Relaxed structures from a DFT study of Mg on Si's site next to S on O's site in SiO2 (P3221)

They can include metastable forms and reference structures, such as a clean host or a free molecule. Learned potentials proposed many of the starting structures, and made any amorphous part.

A periodic cell (MgO95SSi47), relaxed in HSE06:
144
Lattice="-12.4556 4.3147 0 -2.4911 -12.9442 0 7.4733 4.3147 10.9336" pbc="T T T"
Si -6.148 -10.676 0.038
Si -8.578 -6.393 0.043
Si -11.257 -2.188 0.001
O -7.103 -6.078 0.628
O -11.774 -5.924 0.717
O -12.258 2.562 0.694
O -4.742 -10.442 0.762
O -2.356 -5.955 0.777
O -4.854 -1.797 0.8
O -7.274 2.615 0.754
Mg -13.468 -5.226 0.887
O -12.467 -2.805 0.927
O -9.95 -1.923 0.883
O -7.38 -2.547 1
O -9.767 1.79 1.028
O -4.723 -6.976 1.072
O -2.315 -2.443 1.073
O -4.785 1.853 1.115
O -9.448 -6.905 1.296
O -2.22 -10.76 1.587
Si -6.122 -6.607 1.792
Si -1.29 -6.598 1.789
Si -3.711 -2.235 1.844
Si -11.162 2.08 1.777
Si -6.195 2.115 1.843
Si -10.946 -6.591 1.862
Si -8.72 -2.311 1.853
Si -3.724 -10.788 1.987
O -1.842 -8.033 2.372
O -11.563 -7.963 2.491
O -6.681 -7.923 2.525
O -11.66 0.697 2.451
O -6.689 0.732 2.51
O -9.065 -3.676 2.628
O -4.094 -3.632 2.552
O -1.72 0.731 2.592
O -5.924 -5.458 2.906
O -0.944 -5.542 2.924
O -8.524 -1.107 2.903
O 1.481 -1.113 2.912
O -3.59 -1.088 2.963
O -6.049 3.234 2.996
O -3.907 -9.618 3.141
O -10.841 -5.574 3.145
Si -2.735 -8.648 3.65
Si -5.064 -4.318 3.641
Si -0.097 -4.327 3.582
Si -7.6 0.001 3.618
Si -10.025 4.317 3.597
Si -7.596 -8.594 3.671
Si -10.007 -4.356 3.75
Si -2.648 0.009 3.672
O -1.114 -3.262 4.23
O -11.031 -3.236 4.319
O -6.048 -3.212 4.277
O -8.501 -7.474 4.397
O -3.434 -7.398 4.372
O -8.552 1.07 4.352
O -3.599 1.088 4.394
O 1.487 1.068 4.354
O -1.682 -9.353 4.645
O 0.838 -4.984 4.712
O -6.653 -0.698 4.722
O -9.109 3.605 4.73
O -4.192 -4.954 4.841
O -1.715 -0.731 4.763
O -4.166 3.648 4.785
O -9.065 -4.927 4.933
Si 1.296 -6.364 5.406
Si -6.188 -2.074 5.413
Si -1.226 -2.13 5.38
Si 1.313 2.258 5.416
Si -3.662 -6.308 5.533
Si -8.666 2.244 5.452
Si -3.685 2.275 5.476
Si -8.647 -6.357 5.551
O 0.215 -1.924 6.055
O -9.724 -1.779 6.066
O -4.776 -1.819 6.147
O -7.246 2.469 6.183
O -2.259 2.501 6.183
O 2.717 2.549 6.156
O -7.231 -6.16 6.288
O -2.262 -6.011 6.26
O 0.233 -6.792 6.537
O -7.274 -2.554 6.506
O -2.283 -2.623 6.491
O -4.727 -6.846 6.623
O 2.721 -2.505 6.581
O -4.736 1.825 6.612
O 0.241 1.849 6.552
O -7.258 6.111 6.628
Si -8.703 -2.288 7.198
Si 1.263 -2.273 7.222
Si -3.661 -2.247 7.228
Si -1.157 -6.543 7.307
Si -6.166 2.049 7.294
Si -1.168 2.09 7.291
Si 3.753 2.059 7.292
Si -6.136 -6.608 7.372
O 3.163 -7.927 7.893
O -1.624 -7.935 7.965
O -4.145 -3.559 8.025
O 0.841 -3.615 8.001
O -6.592 0.657 8.003
O 3.279 0.679 7.978
O -1.558 0.737 8.071
O -4.103 4.977 8.112
O 3.867 -5.39 8.275
O -3.438 -1.058 8.278
O 1.3 -1.036 8.257
O -6.06 3.208 8.411
O 3.847 3.204 8.428
O -1.074 3.295 8.363
O -5.991 -5.428 8.471
O -0.989 -5.441 8.465
Si -7.466 -0.217 9.016
Si 2.358 -0.109 9.039
Si 2.318 -8.623 9.08
Si -0.063 -4.314 9.141
Si -5.101 -4.238 9.11
Si -2.532 -0.027 9.108
Si -0.082 4.339 9.083
Si -5.117 4.28 9.16
S -6.772 -2.983 9.724
O -1.014 -3.23 9.846
O -6.443 -1.294 9.806
O -3.526 1.058 9.773
O -6.055 5.387 9.849
O -0.95 5.491 9.809
O 1.431 -7.533 9.859
O 3.301 -1.088 9.923
O 1.548 0.952 9.933
O 4.36 -3.572 10.148
O 0.836 3.53 10.135
O 5.82 3.611 10.118
O 0.909 -4.986 10.235
O -4.19 -4.914 10.257
O -1.659 -0.744 10.254
O -4.264 3.527 10.309
Si 3.84 -2.228 10.91
Si 1.271 2.194 10.923
Si 6.26 2.282 10.908
Si -1.185 6.644 10.922

A periodic cell (MgO95SSi47, charge -1, net moment 1 μB), relaxed in HSE06:
144
Lattice="-12.4556 4.3147 0 -2.4911 -12.9442 0 7.4733 4.3147 10.9336" pbc="T T T"
Si -3.588 -6.501 0.013
Si -11.064 -2.071 0.018
Si -1.163 -1.991 0.021
Si -8.696 2.325 0.015
Si -6.284 -1.828 0.068
O -4.754 -1.691 0.635
O -4.791 -10.462 0.693
O -2.135 -6.549 0.692
O -12.245 -6.158 0.703
O -7.261 -6.205 0.706
O -9.641 -1.744 0.691
O -7.274 2.556 0.735
O -12.22 2.618 0.762
O -2.288 -11.175 1.09
O -9.754 -6.937 1.058
O -4.723 -6.851 1.098
O -2.257 -2.389 1.134
O -9.754 1.819 1.128
O -4.792 1.757 1.109
O -12.057 -2.609 1.176
O -7.145 -2.198 1.407
Si -3.702 -10.882 1.802
Si -11.14 -6.593 1.803
Si -6.153 -6.591 1.8
Si -3.724 -2.161 1.772
Si -6.2 2.063 1.834
Si -1.05 -6.752 1.85
Si -8.655 -2.118 1.917
Si -11.161 2.103 1.863
O 0.777 -3.577 2.546
O -4.183 -3.548 2.471
O -6.568 -7.951 2.554
O -11.644 -7.89 2.614
O -9.121 -3.519 2.555
O -6.733 0.743 2.581
O -1.686 0.729 2.562
O -1.454 -8.062 2.692
O -1.046 -5.467 2.815
O -10.941 -5.383 2.849
O -3.537 -9.677 2.861
O -6.014 -5.392 2.87
O -3.614 -1.028 2.925
O -5.98 3.221 2.94
O 1.456 -1.073 2.989
O -8.714 -0.968 3.052
Si -0.179 -4.354 3.589
Si -10.046 -4.293 3.621
Si -5.092 -4.28 3.584
Si -7.521 -8.641 3.656
Si -2.6 -8.648 3.668
Si -2.613 -0.004 3.659
Si -7.664 0.064 3.713
Si -10.087 4.346 3.726
O -3.536 -7.472 4.249
O -1.246 -3.343 4.247
O -6.037 -3.204 4.316
O -8.448 -7.527 4.351
O -11.028 -3.257 4.369
O 1.403 1.118 4.432
O -3.494 1.08 4.458
O -8.537 1.172 4.467
O 0.735 -5.061 4.714
O -9.072 -5.001 4.692
O -4.161 -4.983 4.705
O -1.655 -0.78 4.693
O -6.696 -0.693 4.763
O -4.088 3.61 4.771
O -9.163 3.659 4.845
O -1.861 -9.365 4.894
Si -8.622 -6.351 5.444
Si -3.685 -6.354 5.406
Si -1.23 -2.179 5.37
Si -6.203 -2.066 5.441
Si 1.255 -6.391 5.458
Si -3.619 2.271 5.535
Si -8.706 2.311 5.6
Si 1.309 2.28 5.554
O 0.258 -2.092 5.94
O -2.27 -6.125 6.138
O 2.765 2.678 6.096
O -7.216 -6.09 6.189
O -9.778 -1.775 6.155
O -4.796 -1.804 6.182
O -2.191 2.528 6.246
O -7.256 2.565 6.267
O -4.75 -6.843 6.516
O -7.291 -2.572 6.517
O -2.29 -2.541 6.534
O -7.217 6.165 6.528
O 0.195 -6.861 6.581
O -4.727 1.865 6.634
O 2.693 -2.513 6.693
O 0.327 1.801 6.762
Si -8.697 -2.272 7.242
Si 3.779 2.029 7.214
Si -6.142 -6.577 7.285
Si -1.239 -6.629 7.278
Si 1.162 -2.44 7.26
Si -3.688 -2.249 7.269
Si -6.157 2.099 7.342
Si -1.139 2.088 7.401
O 3.203 0.66 7.709
O 0.742 -3.926 7.805
O -1.742 -7.999 7.957
O 3.25 -7.932 7.952
O -4.149 -3.602 8.013
O -6.607 0.708 8.024
O -1.622 0.69 8.03
O -4.126 5.007 8.015
O -5.975 -5.432 8.408
O 3.969 -5.437 8.35
O 0.91 -1.421 8.409
O -3.531 -1.071 8.358
O 3.946 3.145 8.394
O -1.161 -5.537 8.46
O -6.014 3.237 8.476
O -1.093 3.242 8.527
Mg 1.664 0.229 8.718
Si -0.149 -4.423 9.05
Si 2.353 -8.668 9.076
Si -5.098 -4.287 9.12
Si -7.582 -0.017 9.08
Si -2.568 -0.023 9.116
Si -5.047 4.329 9.16
Si -0.169 4.402 9.178
O 3.871 -3.253 9.743
O -1.136 5.577 9.736
O 1.404 -7.594 9.815
O -1.051 -3.292 9.761
O -6.083 -3.187 9.763
O -3.483 1.098 9.827
O 0.932 1.461 9.866
O -5.939 5.448 9.887
O 0.792 -5.074 10.193
O -1.699 -0.774 10.236
O -6.681 -0.694 10.238
O 5.85 3.651 10.176
O -4.206 -4.905 10.313
S 3.604 -0.217 10.291
O -4.135 3.599 10.273
O 0.724 3.959 10.444
Si 1.26 -6.43 10.917
Si -1.187 -2.15 10.888
Si -6.195 -2.07 10.921

A periodic cell (MgO95SSi47, charge -2), relaxed in HSE06:
144
Lattice="-12.4556 4.3147 0 -2.4911 -12.9442 0 7.4733 4.3147 10.9336" pbc="T T T"
Si -8.583 -6.407 0.06
Si -1.22 -2.053 0.072
O -7.094 -6.137 0.635
O -2.268 -6.072 0.623
O -11.713 -5.922 0.598
O -4.756 -10.323 0.69
O -9.78 -1.819 0.725
O -4.806 -1.81 0.743
O -7.275 2.549 0.665
O -12.263 2.444 0.797
O -9.743 1.793 1.048
O -4.785 1.866 1.036
O -12.253 -2.577 1.111
O -7.286 -2.54 1.086
O -4.669 -6.816 1.18
O -2.319 -2.468 1.185
O -9.443 -6.901 1.325
S -2.089 -11.75 1.448
Si -10.983 -6.561 1.807
Si -6.123 -6.603 1.833
Si -1.242 -6.601 1.755
Si -8.691 -2.261 1.826
Si -11.123 2.015 1.842
Si -6.196 2.092 1.764
Si -3.836 -10.896 1.915
Si -3.759 -2.29 1.876
O -6.622 -7.969 2.53
O -11.593 -7.935 2.454
O -1.746 -7.928 2.501
O -4.215 -3.69 2.535
O -11.548 0.608 2.516
O -6.653 0.716 2.476
O -9.14 -3.617 2.557
O -2.307 0.929 2.607
O -1.069 -5.42 2.863
O -8.509 -1.086 2.918
O -6.057 3.225 2.903
O -3.722 -9.662 2.983
O -6.075 -5.462 2.98
O 1.539 -1.211 3.004
O -10.88 -5.545 3.092
O -3.713 -1.207 3.07
Si -7.564 -8.677 3.634
Si -2.657 -8.652 3.614
Si -0.091 -4.37 3.593
Si -7.548 0.006 3.618
Si -10.028 4.331 3.575
Si -10.001 -4.366 3.701
Si -5.139 -4.356 3.683
Si -2.828 -0.036 3.746
O -0.975 -3.221 4.293
O -8.455 -7.578 4.399
O -3.521 -7.518 4.364
O -10.948 -3.287 4.431
O -6.059 -3.241 4.386
O 1.517 1.035 4.428
O -8.469 1.092 4.367
O -1.622 -0.698 4.599
O -1.694 -9.378 4.695
O 0.796 -5.096 4.725
O -6.576 -0.702 4.689
O -3.757 0.835 4.733
O -4.15 3.474 4.698
O -9.037 3.656 4.67
O -8.982 -4.995 4.785
O -4.215 -5.043 4.812
Si -1.138 -2.028 5.368
Si -8.619 2.31 5.419
Si -8.606 -6.394 5.482
Si -3.695 -6.406 5.499
Si 1.309 -6.413 5.495
Si -6.165 -2.049 5.479
Si 1.307 2.242 5.456
Si -3.734 2.197 5.591
O 0.26 -1.721 6.112
O -7.202 2.63 6.114
O -7.201 -6.169 6.218
O -2.279 -6.11 6.203
O -4.75 -1.843 6.212
O -2.271 2.463 6.213
O 2.696 2.573 6.212
O -9.777 -1.757 6.253
O -2.221 -2.479 6.46
O 2.74 -2.435 6.528
O -4.745 -6.975 6.583
O 0.208 -6.875 6.575
O -7.292 -2.417 6.554
O 0.228 1.795 6.578
O -7.251 6.135 6.551
O -4.762 1.968 6.8
Si 1.32 -2.18 7.243
Si -6.14 -6.65 7.33
Si -1.193 -6.568 7.298
Si -3.618 -2.341 7.259
Si -1.18 2.026 7.321
Si -6.267 2.145 7.335
Si 3.8 2.103 7.287
Si -8.662 -2.179 7.357
O -3.941 -3.803 7.845
O 0.792 -3.533 7.941
O -6.847 0.773 7.893
O -1.664 -7.927 8.021
O 3.358 -7.895 8.034
O 3.34 0.746 8.028
O -4.217 4.961 8.041
O -1.626 0.664 8.056
O -5.925 -5.499 8.402
O -1.021 -5.389 8.377
O -3.435 -1.203 8.395
O 1.453 -1.027 8.367
O -1.041 3.208 8.417
O 3.967 3.263 8.39
O 3.864 -5.339 8.463
O -6.217 3.281 8.482
Si -5.049 -4.25 8.983
Si 2.418 -8.6 9.131
Si -0.095 -4.27 9.072
Si 4.741 -4.142 9.149
Si 2.356 0.075 9.119
Si -0.141 4.344 9.121
Si -2.564 -0.085 9.155
Si -5.168 4.296 9.163
O -5.933 -3.026 9.323
O 3.697 -2.965 9.63
O 1.39 1.209 9.743
O 1.458 -7.512 9.826
O -1.044 -3.22 9.834
O -3.519 1.03 9.819
O -1.087 5.474 9.759
O -6.062 5.404 9.908
O 0.873 -4.97 10.145
O -4.185 -4.929 10.206
O -4.216 3.532 10.213
O -1.61 -0.73 10.285
O 3.202 -0.553 10.341
O 5.792 3.6 10.251
O 0.766 3.684 10.286
O -6.826 -0.204 10.362
Mg -5.935 -1.795 10.755
Si 1.327 -6.316 10.904
Si 3.744 -1.979 10.902
Si -3.713 2.178 10.929
Si 1.256 2.29 10.932
Si -1.227 6.644 10.875

A periodic cell (MgO95SSi47), relaxed in DD-r2SCAN (41.7% exact exchange):
144
Lattice="-12.2604 4.2471 0 -2.4521 -12.7414 0 7.3562 4.2471 10.7833" pbc="T T T"
Si -6.024 -10.49 0.038
Si -8.428 -6.273 0.04
Si -11.046 -2.121 0.002
O -6.947 -5.996 0.591
O -11.997 2.51 0.636
O -4.589 -10.287 0.688
O -11.562 -5.859 0.662
O -2.25 -5.84 0.738
O -4.679 -1.763 0.722
O -7.08 2.559 0.697
O -9.702 -1.873 0.806
Mg -13.232 -5.143 0.887
O -12.198 -2.74 0.974
O -4.59 -6.84 1.116
O -7.167 -2.495 1.065
O -2.195 -2.423 1.136
O -9.541 1.766 1.073
O -4.63 1.822 1.163
O -9.263 -6.796 1.299
O -2.131 -10.617 1.628
Si -10.768 -6.516 1.822
Si -6.013 -6.521 1.779
Si -1.241 -6.489 1.781
Si -8.546 -2.289 1.833
Si -3.62 -2.225 1.825
Si -10.959 2.028 1.757
Si -6.063 2.056 1.827
Si -3.641 -10.646 1.951
O -1.823 -7.914 2.316
O -11.386 -7.878 2.432
O -11.485 0.653 2.397
O -6.584 -7.842 2.462
O -8.95 -3.656 2.548
O -4.066 -3.617 2.474
O -6.589 0.681 2.452
O -1.72 0.688 2.523
O -0.955 -5.47 2.947
O -5.882 -5.402 2.916
O -8.409 -1.125 2.918
O 1.435 -1.123 2.907
O -3.554 -1.116 2.968
O -5.974 3.15 2.992
O -3.866 -9.485 3.086
O -10.721 -5.503 3.097
Si -0.114 -4.243 3.55
Si -7.496 -8.456 3.626
Si -2.721 -8.499 3.587
Si -5.021 -4.244 3.594
Si -7.5 0.007 3.581
Si -2.636 0.014 3.628
Si -9.888 4.254 3.553
Si -9.893 -4.285 3.679
O -1.118 -3.157 4.148
O -10.897 -3.144 4.206
O -5.979 -3.112 4.188
O -8.386 -7.315 4.306
O -3.424 -7.243 4.267
O -8.442 1.1 4.26
O -3.576 1.115 4.301
O 1.444 1.091 4.269
O -1.69 -9.164 4.611
O 0.807 -4.857 4.698
O -1.713 -0.668 4.748
O -6.569 -0.636 4.714
O -8.985 3.593 4.711
O -4.152 -4.831 4.805
O -4.12 3.636 4.764
O -8.972 -4.817 4.88
Si 1.281 -6.248 5.328
Si -1.194 -2.062 5.318
Si -6.077 -2.014 5.349
Si 1.304 2.255 5.343
Si -8.515 2.233 5.387
Si -3.613 2.265 5.408
Si -8.505 -6.227 5.474
Si -3.601 -6.185 5.451
O 0.263 -1.883 5.934
O -9.527 -1.78 5.938
O -4.651 -1.785 6.032
O 2.722 2.535 6.032
O -2.186 -5.916 6.132
O -7.081 2.428 6.067
O -2.17 2.468 6.055
O -7.082 -6.029 6.17
O 0.271 -6.696 6.482
O -2.195 -2.577 6.454
O -7.114 -2.517 6.463
O 2.725 -2.467 6.538
O 0.291 1.825 6.508
O -4.619 -6.736 6.561
O -4.607 1.798 6.571
O -7.104 6.017 6.573
Si -8.561 -2.287 7.1
Si 1.253 -2.266 7.123
Si -3.594 -2.241 7.141
Si -1.134 -6.468 7.204
Si -6.053 1.983 7.201
Si -1.137 2.029 7.192
Si 3.7 2.01 7.186
Si -6.038 -6.52 7.27
O -1.637 -7.856 7.81
O 3.099 -7.855 7.762
O 0.797 -3.614 7.846
O 3.188 0.63 7.809
O -4.125 -3.557 7.873
O -6.505 0.588 7.853
O -1.568 0.668 7.905
O -4.084 4.857 7.945
O 3.763 -5.343 8.186
O -3.419 -1.102 8.234
O 1.246 -1.074 8.189
O -5.995 3.099 8.348
O 3.758 3.111 8.35
O -1.083 3.185 8.303
O -5.918 -5.397 8.413
O -1.002 -5.406 8.389
Si -7.376 -0.233 8.894
Si 2.29 -0.106 8.909
Si 2.252 -8.498 8.963
Si -0.091 -4.255 9.016
Si -5.039 -4.19 9.003
Si -2.515 -0.034 8.991
Si -5.065 4.205 9.033
Si -0.108 4.264 8.961
S -6.695 -2.958 9.627
O -3.49 1.074 9.612
O -0.965 5.432 9.641
O 1.377 -7.378 9.686
O -1.024 -3.145 9.674
O -6.379 -1.293 9.702
O 1.49 0.986 9.749
O -5.989 5.328 9.683
O 3.238 -1.021 9.827
O 4.284 -3.488 9.989
O 0.812 3.529 10.044
O 5.688 3.578 10.036
O 0.872 -4.87 10.135
O -4.114 -4.808 10.15
O -1.629 -0.684 10.15
O -4.201 3.516 10.194
Si 3.806 -2.159 10.773
Si 1.289 2.192 10.777
Si 6.184 2.254 10.77
Si -1.132 6.553 10.778

A periodic cell (MgO95SSi47, charge -1, net moment 1 μB), relaxed in DD-r2SCAN (41.7% exact exchange):
144
Lattice="-12.2604 4.2471 0 -2.4521 -12.7414 0 7.3562 4.2471 10.7833" pbc="T T T"
Si -3.509 -6.376 0.016
Si -10.877 -2.02 0.024
Si -1.136 -1.945 0.019
Si -8.537 2.314 0.023
Si -6.163 -1.773 0.063
O -4.659 -10.313 0.644
O -2.041 -6.401 0.634
O -4.641 -1.644 0.612
O -11.993 -6.053 0.655
O -7.08 -6.121 0.663
O -9.446 -1.712 0.655
O -7.108 2.529 0.702
O -11.981 2.566 0.709
O -2.191 -11 1.127
O -9.54 -6.829 1.086
O -4.58 -6.748 1.138
O -4.665 1.722 1.13
O -11.823 -2.573 1.198
O -2.183 -2.357 1.155
O -9.549 1.789 1.151
O -6.993 -2.194 1.39
Si -3.626 -10.75 1.782
Si -1.022 -6.67 1.823
Si -10.944 -6.515 1.779
Si -6.026 -6.523 1.786
Si -3.653 -2.15 1.757
Si -10.972 2.042 1.835
Si -6.082 2.007 1.816
Si -8.497 -2.123 1.88
O -4.141 -3.538 2.401
O -6.468 -7.885 2.488
O -11.489 -7.817 2.527
O 0.75 -3.572 2.466
O -8.987 -3.523 2.468
O -1.672 0.648 2.481
O -6.643 0.688 2.515
O -1.481 -7.992 2.59
O -1.044 -5.44 2.838
O -3.521 -9.592 2.881
O -10.788 -5.35 2.863
O -5.937 -5.359 2.882
O -3.576 -1.065 2.94
O 1.397 -1.097 2.981
O -8.572 -1.016 3.039
O -5.899 3.125 2.95
Si -0.189 -4.292 3.545
Si -5.029 -4.222 3.543
Si -7.419 -8.506 3.614
Si -2.588 -8.527 3.618
Si -9.903 -4.228 3.57
Si -2.588 -0.011 3.616
Si -7.557 0.051 3.665
Si -9.952 4.269 3.668
O -8.33 -7.358 4.242
O -3.499 -7.334 4.167
O -1.232 -3.249 4.158
O -5.96 -3.129 4.237
O -10.869 -3.157 4.261
O -3.449 1.116 4.347
O 1.373 1.131 4.349
O -8.431 1.169 4.374
O -8.941 -4.869 4.674
O -4.097 -4.874 4.677
O 0.72 -4.935 4.694
O -1.645 -0.727 4.687
O -6.594 -0.65 4.74
O -9.024 3.624 4.789
O -4.048 3.604 4.766
O -1.832 -9.179 4.857
Si -3.6 -6.242 5.338
Si -1.182 -2.128 5.305
Si 1.266 -6.267 5.383
Si -8.461 -6.225 5.368
Si -6.074 -2.016 5.377
Si -8.548 2.286 5.519
Si -3.543 2.257 5.463
Si 1.317 2.27 5.478
O 0.311 -2.059 5.829
O -2.17 -6.041 6.019
O -9.559 -1.751 6.033
O 2.777 2.656 5.979
O -7.04 -5.997 6.066
O -4.648 -1.777 6.059
O -7.086 2.513 6.135
O -2.103 2.488 6.127
O 0.257 -6.762 6.525
O -4.614 -6.739 6.475
O -7.107 -2.527 6.487
O -2.186 -2.522 6.49
O -7.046 6.065 6.474
O 2.703 -2.476 6.637
O -4.597 1.815 6.582
O 0.378 1.776 6.706
Si 3.742 1.973 7.104
Si -6.023 -6.499 7.192
Si -1.184 -6.547 7.18
Si 1.172 -2.413 7.161
Si -8.536 -2.264 7.151
Si -3.597 -2.241 7.175
Si -6.041 2.032 7.238
Si -1.097 2.051 7.305
O 3.138 0.612 7.529
O 0.739 -3.885 7.691
O -1.707 -7.906 7.835
O 3.187 -7.86 7.802
O -4.101 -3.587 7.873
O -6.525 0.646 7.876
O -1.591 0.659 7.905
O -4.075 4.885 7.875
O -5.904 -5.386 8.336
O 3.877 -5.399 8.289
O 0.876 -1.405 8.294
O -3.473 -1.093 8.281
O 3.868 3.046 8.313
O -1.14 -5.476 8.366
O -5.937 3.139 8.39
O -1.096 3.187 8.431
Mg 1.573 0.275 8.499
Si 2.293 -8.539 8.947
Si -0.155 -4.347 8.932
Si -5.038 -4.224 9.001
Si -7.485 -0.025 8.963
Si -2.532 -0.02 9.001
Si -4.992 4.255 9.033
Si -0.175 4.343 9.058
O 1.357 -7.437 9.634
O -1.059 -3.209 9.598
O 3.802 -3.171 9.595
O -6.005 -3.106 9.606
O -1.124 5.531 9.579
O -3.444 1.113 9.665
O 0.925 1.499 9.684
O -5.876 5.394 9.708
O 0.769 -4.953 10.096
O -6.589 -0.65 10.136
O -1.669 -0.721 10.14
O 5.733 3.634 10.075
O -4.152 -4.79 10.207
S 3.495 -0.182 10.154
O -4.092 3.577 10.172
O 0.699 3.938 10.336
Si -1.138 -2.099 10.743
Si 1.26 -6.314 10.766
Si -6.075 -2.019 10.779

A periodic cell (MgO95SSi47, charge -2), relaxed in DD-r2SCAN (41.7% exact exchange):
144
Lattice="-12.2604 4.2471 0 -2.4521 -12.7414 0 7.3562 4.2471 10.7833" pbc="T T T"
Si -8.441 -6.286 0.057
Si -1.185 -2.004 0.07
O -6.944 -6.052 0.588
O -2.202 -5.959 0.591
O -11.475 -5.837 0.566
O -7.117 2.536 0.613
O -4.645 -10.162 0.659
O -9.589 -1.795 0.683
O -4.684 -1.767 0.696
O -12.019 2.382 0.747
O -12.032 -2.542 1.127
O -7.124 -2.495 1.108
O -9.53 1.755 1.081
O -4.673 1.832 1.064
O -4.56 -6.723 1.187
O -2.238 -2.437 1.201
O -9.253 -6.791 1.336
S -1.993 -11.562 1.408
Si -1.222 -6.519 1.732
Si -6.098 2.045 1.738
Si -10.793 -6.481 1.788
Si -6.019 -6.53 1.801
Si -8.543 -2.252 1.801
Si -3.688 -2.277 1.844
Si -10.927 1.953 1.824
Si -3.755 -10.764 1.871
O -11.403 -7.851 2.404
O -1.763 -7.839 2.434
O -6.592 0.669 2.392
O -6.541 -7.89 2.458
O -4.173 -3.674 2.452
O -9.01 -3.613 2.482
O -11.375 0.554 2.465
O -2.241 0.816 2.49
O -1.076 -5.375 2.864
O -8.404 -1.117 2.922
O -5.99 3.132 2.907
O -3.68 -9.586 2.984
O -6.004 -5.419 2.96
O 1.501 -1.225 2.995
O -10.74 -5.484 3.075
O -3.676 -1.236 3.061
Si -9.888 4.262 3.531
Si -7.483 -8.529 3.587
Si -2.65 -8.528 3.568
Si -9.877 -4.29 3.647
Si -5.08 -4.296 3.62
Si -0.119 -4.3 3.552
Si -7.457 0.002 3.565
Si -2.81 -0.038 3.68
O -0.995 -3.12 4.181
O -8.37 -7.402 4.285
O -3.521 -7.389 4.277
O -10.806 -3.174 4.313
O -5.982 -3.162 4.285
O -8.365 1.104 4.276
O 1.471 1.052 4.345
O -6.479 -0.652 4.646
O -1.646 -0.642 4.607
O -3.736 0.908 4.57
O -1.682 -9.189 4.668
O 0.74 -4.962 4.727
O -4.121 3.501 4.699
O -8.915 3.636 4.652
O -8.887 -4.867 4.767
O -4.159 -4.935 4.762
Si -1.114 -1.98 5.3
Si -8.464 -6.266 5.405
Si -3.622 -6.29 5.419
Si 1.3 -6.285 5.423
Si -6.048 -2.001 5.394
Si 1.305 2.233 5.39
Si -8.47 2.289 5.351
Si -3.67 2.198 5.507
O 0.301 -1.702 5.99
O -7.036 2.579 5.995
O -7.032 -6.076 6.073
O -2.182 -6.026 6.057
O -4.622 -1.822 6.086
O -9.572 -1.723 6.131
O -2.197 2.42 6.085
O 2.711 2.541 6.096
O -2.132 -2.473 6.42
O -4.613 -6.842 6.548
O 0.262 -6.782 6.533
O -7.13 -2.384 6.489
O 2.744 -2.399 6.485
O 0.273 1.782 6.535
O -7.079 6.036 6.516
O -4.643 1.908 6.735
Si 1.308 -2.169 7.146
Si -6.035 -6.556 7.227
Si -1.159 -6.494 7.191
Si -3.545 -2.338 7.163
Si -1.155 1.979 7.22
Si 3.759 2.047 7.197
Si -6.15 2.079 7.229
Si -8.507 -2.168 7.257
O -3.907 -3.79 7.719
O -6.762 0.719 7.747
O 0.758 -3.519 7.804
O -1.669 -7.848 7.867
O -8.976 -3.565 7.888
O -1.621 0.617 7.908
O 3.263 0.688 7.881
O -4.171 4.852 7.892
O -5.892 -5.428 8.32
O -1.034 -5.347 8.293
O -3.395 -1.228 8.313
O 1.389 -1.044 8.284
O -1.07 3.13 8.337
O 3.882 3.167 8.329
O 3.79 -5.298 8.388
O -6.133 3.186 8.386
Si -5.013 -4.18 8.86
Si -0.129 -4.205 8.949
Si 2.359 -8.465 9.012
Si 4.651 -4.081 9.019
Si -2.543 -0.088 9.031
Si 2.29 0.068 8.992
Si -5.111 4.229 9.032
Si -0.172 4.278 8.992
O -5.864 -2.931 9.145
O 3.624 -2.902 9.481
O 1.351 1.223 9.583
O -1.091 5.432 9.591
O 1.414 -7.354 9.656
O -1.069 -3.135 9.663
O -3.49 1.039 9.654
O -5.998 5.358 9.725
O -4.172 -4.815 10.103
O 0.825 -4.85 10.051
O -4.172 3.513 10.107
O -1.586 -0.673 10.173
O 3.132 -0.523 10.219
O -6.707 -0.15 10.227
O 5.688 3.589 10.154
O 0.729 3.662 10.168
Mg -5.802 -1.725 10.578
Si -1.2 6.567 10.728
Si 1.312 -6.196 10.76
Si 3.695 -1.935 10.752
Si -3.65 2.159 10.779
Si 1.251 2.28 10.78
